Simulation summary

Q: What does ωB97M-V//r2SCAN+rVV10 give for tetrakis(dimethylamido)hafnium adsorbed on a full inhibitor layer of aniline (bound by aniline + OH* → C6H6N* + H2O; 4.2 per nm²), less one molecule per cell, on amorphous HfO2 with 6.7 OH per nm² (1.19 nm² cell) (remark: not checked against measurements; one patch of a glass that a learned potential made)?
A: The molecular adsorption energy, E(surface + molecule) − E(surface) − E(molecule) is -1.10 eV.

Q: What does DFT-PBEsol give for B_Si at the Σ11 (113)[1-10] symmetric tilt grain boundary in CaF2-type CoSi2 (one impurity atom per 0.94 nm²) (remark: not checked against measurements; the fracture surfaces are metastable)?
A: The change in Griffith work of interfacial separation per solute atom (Rice-Wang, negative if embrittling), solute at the energetically preferred site on either fracture surface is 0.04 eV.

Task: estimate the HSE06 on r2SCAN geometries result for an In atom (neighbours O at 2.13, 2.14, 2.14, 2.21, 2.21 and 2.51 Å; nearest metal Zn at 3.14 Å; 4.32 Å from the defect) at interstitial H (charge 0; as H on metal; nearest metals Zn at 1.7 Å, Zn at 1.8 Å, Zn at 2.9 Å, In at 3.1 Å and Zn at 3.2 Å) in amorphous In-Zn oxide (In:Zn = 1:2) (remark: a learned potential made the glass; this method's Ga and In couplings were 30 to 70% too small in two measured radicals; the isotropic part lacks core polarization; this form is never the stable one in HSE06).
Answer: Fermi contact term for ¹¹⁵In -39.9 MHz, ¹¹⁵In A-tensor principal value (smallest by absolute value) -39.3 MHz, intermediate-magnitude principal value of the ¹¹⁵In hyperfine tensor -40.0 MHz and largest-magnitude eigenvalue of the In-115 hyperfine matrix -40.4 MHz

Task: estimate the B2GP-PLYP-D3(BJ)//ωB97X-D3(BJ) result for the gas-phase dissociation Ag(PMe3) → Ag + PMe3 (remark: not checked against measurements).
Answer: bond dissociation energy at 0 K 0.55 eV

Task: estimate the PBE0-D3(BJ)//ωB97X-D3(BJ) result for the gas-phase bond fission of WH2Cl yielding WH2 + Cl (remark: not checked against measurements).
Answer: bond dissociation energy at 0 K 4.42 eV

Task: estimate the harmonic transition-state theory on r2SCAN+rVV10//rev-vdW-DF2 result for the reaction Ru(PhEt)(chd)* → Ru(cyclo[C(CHCH3)CHCHCHCHCH])(chd)* + H* on Ru(0001) precovered with 3.8 NH per nm² (1.59 nm² cell, PhEt: ethylbenzene, chd: 1,3-cyclohexadiene) (remark: the same calculation in rev-vdW-DF2 missed its lab check on clean surfaces' barriers; any barrier to entering the layer is left out; may be too fast, as any rise to the separated fragments isn't counted).
Answer: log10 γ (reaction probability per gas-phase collision with the surface, no blocking by the layer, 300 °C) 0.0

Q: What does DFT-r2SCAN give for the O atom (of those within 4 Å) whose 1s level changes most at an O vacancy holding two H (charge 0) in a-InGaZnO (In:Ga:Zn = 3:1:2) (remark: such values missed their lab check; a learned potential made the glass; some sites include a lasting rearrangement of the glass)?
A: The mean absolute ¹⁷O NQCC (C_Q) of 5 oxygen sites is 3.65 MHz, the 5-site minimum of the magnitude of C_Q = eQV_zz/h for O-17 is 1.62 MHz, the maximum absolute nuclear quadrupole coupling constant C_Q of oxygen-17 among 5 sites is 6.03 MHz and the ¹⁷O C_Q magnitude std. dev. (1σ, 5 sites) is 1.94 MHz.

Q: What does LDA on r2SCAN+rVV10 geometries give for a free-standing α-Al2O3(01-12) slab (corundum, R-3c) with 8 cation layers (indexed on a 4.8 × 4.8 × 13.0 Å cell, 2×2 cell, bare, doped with 1 Y for Al per 97 Å² cell, dopants in the second cation layer) (remark: not checked against measurements)?
A: The solution energy (taking up bixbyite Y2O3 and giving off corundum) is 1.503 eV per Y and the vacuum-level step change ΔΔE_vac (doped minus undoped, dopant side minus opposite side) is 0.07 eV.

Task: estimate the RPBE result for a 6-atom Co cluster on the bare TiC(100) surface (without surface reaction) (remark: the same calculation in r2SCAN+rVV10 missed its lab check).
Answer: energy of the heaped or upright form less the flat-lying form 0.09 eV

Q: What does optB88-vdW//rev-vdW-DF2 give for the elementary step SiI2N(CH3)2* → SiIN(CH3)2* + I* on Si-terminated MoSi2(10-11) (hexagonal phase) (remark: the same calculation in rev-vdW-DF2 missed its lab check)?
A: The forward activation barrier from the adsorbed reactant is 0.02 eV.

Q: What does ωB97M(2)//PBE0-D3(BJ) give for the gas-phase reaction Mo(OiPr)6 → MoH(OiPr)5 + Me2CO (remark: not checked against measurements)?
A: The enthalpy of reaction at 298 K is 137.8 kJ mol⁻¹.

Q: What does DFT-r2SCAN give for heavily tellurium-doped InAs (F-43m, 1.1×10²¹ dopant atoms/cm³ on 6.25% of the arsenic sites) (neutral dopants in a periodic supercell, lattice constants fixed at the undoped r2SCAN+rVV10 values, without SOC) (remark: not checked against measurements)?
A: The theoretical host bandgap before doping is 0.128 eV.